compound; space group; system; theory; remark; result
cubic SiC; No. 216; C primary knock-on atom (PKA), bonded to 4 Si, 184-atom cell at 0 K, kicked about 3° off [100], 52° from pointing at a bonded neighbour, on a line that passes 0.2 Å from the C atom 4.3 Å ahead, one trajectory after a recoil of 18.8 eV; DFT (r2SCAN); not checked against measurements; trajectory maximum of E_pot − E_pot(perfect crystal) 16.85 eV
vapor-phase oxidative addition (OA) step Pt(CH3)2(CO)2 + HCl → PtH(CH3)2Cl(CO)2; -; -; ωB97X-D3(BJ); -; "Hirshfeld charge of Pt in the first reactant 0.27 e; R_Cl–H (reacting bond in reactant 2) 1.28 Å; Cl-H Mayer BO (reacting bond, reactant 2) 0.99; Hirshfeld atomic charge q(Cl) in the second reactant -0.13 e"
gas-phase DEA channel Zr(GeH3)Cl3 + e⁻ → ZrCl3⁻ + GeH3; -; -; ωB97M-V//ωB97X-D3(BJ); "not checked against measurements; a ground state's spin is unsure"; reaction threshold energy from thermochemistry at 0 K 0.85 eV
gaseous NiOCl⁺; -; singlet, rearranged, cation of: chlorooxonickel; ωB97X-D3(BJ); lacks the spin-orbit correction; ZPE 0.080 eV
methyl-functionalized amorphous SiO2 (model of SiOCH) with 2.8 Si-CH3/nm² and 1.4 OH/nm²; -; "reaction O-H* + Ru(acac)2(CO)2 → O-Ru(acac)(CO)2* + Hacac (Ru(acac)2(CO)2 = bis(acetylacetonato)dicarbonylruthenium) at a full inhibitor layer of (dimethylamino)trimethylsilane (bound by SiMe3(NMe2) + H* → SiC3H9* + C2H7N; 0.7 per nm²), 1.45 nm² cell"; r²SCAN+rVV10; "not checked against measurements; one patch of a glass that a learned potential made; the slab may have a lower form"; "reaction energy from the separated reactants to the adsorbed products 0.29 eV; reaction energy to the fully separated products, referenced to the separated reactants 1.57 eV"
the gas-phase dissociative ionization e⁻ + SiHBr2I → SiHBrI + Br⁺ + 2 e⁻; -; -; B2GP-PLYP-D3(BJ)//ωB97X-D3(BJ); not checked against measurements; reaction threshold energy from thermochemistry at 0 K 15.43 eV
MoF5 adsorbed on Si-terminated tetragonal MoSi2(112) precovered with 9.7 F per nm²; -; 1.24 nm² cell; rev-vdW-DF2; "this method missed its lab check on clean surfaces; the surface itself rearranges; the layer rearranges into a higher form than its reference, and a lower one may exist; an adsorbed state may be short-lived; it may split as it lands; may include a further rebuilding of the surface"; "ΔE_ads (negative for stable adsorption) -0.61 eV; coverage-induced change in adsorption energy from the clean surface (positive if weaker) 2.14 eV"
amorphous In-Ga-Zn oxide (In:Ga:Zn = 1:3:6); -; "Zn atom (neighbours O at 1.88, 1.95, 1.99 and 2.14 Å; nearest metal Zn at 2.82 Å; 2.38 Å from the defect) at an O vacancy (charge +1; the missing O was bonded to 2 Ga and 2 Zn; nearest metals Ga at 1.9 Å, Zn at 2.4 Å, Zn at 2.4 Å, Ga at 2.7 Å and Ga at 3.5 Å)"; LAK on r²SCAN geometries; "a learned potential made the glass; this form is never the stable one in HSE06"; "s-orbital spin population in the atom's PAW sphere 0.000 electrons; p-orbital spin population in the atom's PAW sphere 0.001 electrons; d spin density integrated over the atom's PAW sphere 0.008 electrons"
Si; -; Au_Si–N_Si pair, charge -1, spin 1/2, about Cs symmetry, nucleus: Si with 3 Si at 2.31 to 2.34 Å and 1 Au at 2.36 Å, 2.36 Å from the atom with the most spin; r²SCAN on HSE06 geometries; -; N↑ − N↓ in the atom's Voronoi cell 0.006 electrons
SiHN(CH3)2 on the Si-terminated (110) surface of Mo3Si; -; -; optB88-vdW//rev-vdW-DF2; "the same calculation in rev-vdW-DF2 missed its lab check; some starts fell apart, so it may be short-lived"; E_form using CH4, NH3, SiH4 and H2 gases as references 0.15 eV
bare Cu(111) versus amorphous Al2O3 with 7.2 OH per nm²; -; "initial uptake of HfCl4 after the inhibitor acetic acid (100 Pa; a layer with a one-molecule gap in each cell wherever it stays), precursor at 10 Pa"; transition-state theory on r²SCAN+rVV10 (no better than guessing on published processes); "this method missed its lab check on sticking probabilities; first steps on ideal surfaces, not a film's selectivity; one patch of a glass that a learned potential made; the limits are for a further step that takes 1 s or no time; the slab has a lower form; this approach missed its lab check on selectivity; uptake on Al2O3 is rough; uptake on Cu(111) is rough"; "lower limit of log10 of the uptake-rate ratio Cu(111)/Al2O3 at 250 °C 0.0; lower limit of log10 of the uptake-rate ratio Cu(111)/Al2O3 at 350 °C 0.0; upper bound of log_10(r_Cu(111)/r_Al2O3), r = uptake rate, at 250 °C 6.8; upper bound of log_10(r_Cu(111)/r_Al2O3), r = uptake rate, at 350 °C 6.5"
cubic ZrN; No. 225; Sn impurity, rich limits set by the pure elements or spontaneous vacancies, ignoring other compounds; DFT (r2SCAN); not checked against measurements; "activation energy for interstitial diffusion at equilibrium under Zr-rich conditions, referenced to the most stable site 9.33 eV; activation energy for interstitial diffusion at equilibrium under N-rich conditions, referenced to the most stable site 11.55 eV"
TiCl4 adsorbed on Ru(0001) precovered with 1 ML H in fcc hollows; -; coverage 0.99 per nm², intact; r²SCAN+rVV10; not checked against measurements; binding energy to the surface (negative if bound) -0.49 eV
amorphous In-Ga-Zn oxide (In:Ga:Zn = 1:2:1); -; "Ga atom (neighbours O at 1.81, 1.85 and 1.97 Å; nearest metal Ga at 2.87 Å; 1.75 Å from the defect) with the most spin in its sphere at an O vacancy (charge +1; the missing O was bonded to 1 In and 2 Ga; nearest metals Ga at 1.7 Å, In at 2.0 Å, Ga at 2.4 Å, Zn at 2.7 Å and Ga at 3.6 Å)"; LAK on r²SCAN geometries; "not checked against measurements; a learned potential made the glass; the isotropic part lacks core polarization; this form is never the stable one in HSE06"; "Ga-69 isotropic HFCC 1569 MHz; smallest-magnitude ⁶⁹Ga A-tensor principal value 1502 MHz; principal ⁶⁹Ga HFCC (middle in magnitude) 1506 MHz; largest-magnitude principal component of the gallium-69 hyperfine interaction 1698 MHz"
N-vacancy defect near the interface between Al2O3 and GaN(0001); -; 6.2 Å into the GaN from interface 2, the N face, (000-1), of GaN against Al2O3, at a site bonded to 4 Ga; hybrid DFT (HSE06); "one site in one model; shallow levels aren't counted"; "most stable defect charge state with the Fermi energy at the valence-band maximum of GaN 3 e; stable charge state at the CBM of GaN -1 e"
amorphous In-Ga oxide (In:Ga = 3:1); -; "O atom (bonded to 3 In and 1 Ga; 2.95 Å from the defect) at interstitial H (charge -1; as a hydroxyl; nearest metals In at 2.6 Å, Ga at 2.6 Å, In at 2.8 Å, In at 2.8 Å and In at 3.1 Å)"; HSE06 on r²SCAN geometries; "such values missed their lab check; a learned potential made the glass; it may ionize in a larger cell; metals trap two of the electrons, and in HSE06 such forms are almost never as stable as charge +1; includes a lasting rearrangement of the glass"; ¹⁷O QCC (C_Q) 1.09 MHz
ZrO2:Sc,F (P21/c monoclinic) with 3.12% cation-site Sc and 1.56% anion-site F; -; stress-free, one quasi-random Zr31ScO63F cell; HSE06 on r²SCAN+rVV10 geometries; not checked against measurements; "offset of the highest occupied level from that of the polar Pca2_1 phase, aligned at the anions 0.00 eV; CBO with respect to the polar Pca21 phase, aligned at the anions -0.28 eV"
amorphous indium gallium zinc oxide with an atomic ratio of In:Ga:Zn = 3:1:2; -; "O atom (of a hydroxyl; neighbours Zn at 2.01 Å (which has 5 O), Zn at 2.04 Å (4 O), Zn at 2.08 Å (5 O); H at 1.007 Å; 1.01 Å from the defect) at interstitial H (charge +1; as a hydroxyl; nearest metals Zn at 2.3 Å, Zn at 2.3 Å, Zn at 2.5 Å, In at 2.6 Å and In at 2.7 Å)"; DFT (r2SCAN); "such values missed their lab check; a learned potential made the glass"; "¹⁷O QCC (C_Q) -3.61 MHz; quadrupolar asymmetry parameter ηQ 0.85"
interstitial H near the interface of amorphous Al2O3 on β-Ga2O3(-201); -; 0.0 Å into the β-Ga2O3 from interface 2, bonded to 1 O at charge +1, bonded to 1 Ga at charge -1, Fermi level at the VBM of β-Ga2O3, against H2 molecules; hybrid DFT (HSE06); "one site in one model; the H stays a proton, with its electrons on the stack's own atoms; not checked against measurements"; formation energy for a defect charge of 0 1.59 eV
amorphous In-Ga-Zn oxide (In:Ga:Zn = 2:1:3); -; In atom (bonded to 6 O at 2.09 to 2.25 Å), defect-free, quenched sample 1; r²SCAN with semicore states; "such values missed their lab check, which had only other elements; a learned potential made the glass"; ¹¹⁵In NMR quadrupolar coupling parameter C_Q -145 MHz
intermediate species in Al–N bond rupture via H3PO4 attack on Al(OH)2(H2O)-NHAl(OH)2(H2O) (a molecular model of AlN) in aqueous medium; -; "3 further explicit waters, etchant at 1 mol/L, a path on which the metal first binds the new group; at this point: with the bond whole and a new group other than water on the metal"; ωB97M-V/SMD//B3LYP-D4; -; "Al–N(leaving group) Wiberg bond index 0.45; IAO-derived charge of the aluminum center 1.48 e; leaving-nitrogen IAO charge -1.05 e"
Ti substituting for Al at the (211) twin boundary in θ-CuAl2; -; 1.36 solute atoms per nm²; DFT (r2SCAN); "not checked against measurements; may include another fault beside the boundary"; E_seg (best site, relative to the matching site in bulk CuAl2, negative if bound) -0.57 eV
SiH3Cl/hydroxylated m-HfO2(-111), OH density 2.3 nm⁻² terminal and 2.3 nm⁻² bridging; -; coverage 0.76 per nm², intact; r²SCAN+rVV10; "not checked against measurements; partly dissociated, with a bond stretched by over 18%; at best metastable, as a reacted form is lower in r2SCAN+rVV10"; binding energy to the surface (negative if bound) -1.48 eV
wz-Al0.67Sc0.33N with a cation-site Y concentration of 16.7%; -; stress-free, one quasi-random Al24Sc16Y8N48 cell, uniform polarization reversal through the layered hexagonal structure; HSE06 on r²SCAN+rVV10 geometries; -; theoretical Eg (at the transition state) 2.13 eV
the reaction Rh(MeCp)(chd)* → Rh(chd)* + (MeCp)* on Rh(111); -; chd: 1,3-cyclohexadiene; harmonic transition-state theory on RPBE//rev-vdW-DF2; "the path may rise further; only an estimate, as no saddle converged"; "log10 of the reverse rate constant in s⁻¹ at 300 °C, per site at unit coverages -5.7; log10 of the reactive uptake coefficient per gas-surface collision at T = 300 °C -13.5"
hexagonal Co; No. 194; free-standing (11-20) slab, 0.49 nm thick,, 4 atomic layers; r²SCAN on rescaled PBEsol geometries; -; Fermi-level DOS per atom 0.920 states/(eV atom)
amorphous RuO2 film on Ru(0001) bearing 3.8 OH/nm² (model of the native oxide on Ru); -; "HfCl4 adsorbed on a full inhibitor layer of aniline (bound by aniline + OH* → C6H6N* + H2O; 3.8 per nm²), 1.57 nm² cell"; transition-state theory on optB88-vdW//r²SCAN+rVV10; "not checked against measurements; its electronic state is in doubt; one patch of a glass that a learned potential made; with estimated vibrations"; log10[k_des,mol (s⁻¹)] at 150 °C 12.9
decomposition of adsorbed Ir(acac)2 to adsorbed Ir(acac) and adsorbed acetylacetonate on Ir(211); -; acac: acetylacetonate; rev-vdW-DF2; this method puts whole depositions too far uphill; reaction energy at infinite separation of the adsorbed species -0.45 eV
O vacancy in a-InGaZnO4 (quench rate 3 K/ps); -; mean over samples; HSE06 + transition-state theory with r²SCAN prefactors; "a learned potential made the glass; not checked against measurements"; "log10 of the defect diffusion coefficient in cm²/s for charge state +2 at 100 °C -22.4; log10 of the defect diffusion coefficient in cm²/s for charge state +2 at 200 °C -17.8; log10 of the defect diffusion coefficient in cm²/s for charge state +2 at 300 °C -14.9; log10 of the defect diffusion coefficient in cm²/s for charge state +2 at 400 °C -12.8"
β-Ga2O3:Zr (C2/m, [Zr] = 9.5×10²⁰ cm⁻³, on 2.5% of Ga sites); -; periodic array of neutral dopants, site beside 6 O, at the undoped r2SCAN lattice, no spin-orbit coupling; DFT (r2SCAN); not checked against measurements; "εF − εc for rigid undoped-host bands at matched electron concentration 1.043 eV; g(EF) of the undoped host in the rigid-band model at equal electron concentration 1.7e+21 per eV per cm³"
bare NiAl(110) surface; -; "surface Al atom (bonded to 6 Ni and 3 Al, and to S of the adsorbate; 0.1 Å above the adsorbate-free surface's top heavy atom) beside intact adsorbed COS, coverage 1.08 per nm²"; RPBE ΔSCF on r²SCAN+rVV10 geometries; "its lab check passed, but had no case like this; its calibration, in a metal, may not carry over; at best metastable, as a reacted form is lower"; EB(Al 2p3/2) (EF = 0, calibrated to one experimental line) 72.72 eV
tetragonal-phase (P4mm) BaTiO3(001) with VO2-terminated SrVO3(001) top and bottom contacts shorted together; -; 17 cation planes thick, ending in BaO, cubic perovskite SrVO3 strained to fit the film, abrupt single-domain model, at the interface that the polarization points away from; r²SCAN+rVV10; not checked against measurements; "density of atomic contacts across the interface between film-side Ba and electrode-side V 25.4 per nm²; minimum distance between Ba in the film and V in the electrode 3.42 Å; average Ba–V contact length (Ba in the film, V in the electrode) 3.42 Å; density of atomic contacts across the interface between film-side Ba and electrode-side Sr 6.4 per nm²; minimum distance between Ba in the film and Sr in the electrode 3.83 Å; average Ba–Sr contact length (Ba in the film, Sr in the electrode) 3.83 Å"